| Compound | Space group | System | Theory | Remark | VBM depth below vacuum [eV] |
|---|---|---|---|---|---|
| ordered Zr₀.₂₅Ti₀.₇₅NCl | Cmm2 | atomically thin sheet, 1 layer | DFT-LDA | doubtful | 6.77 |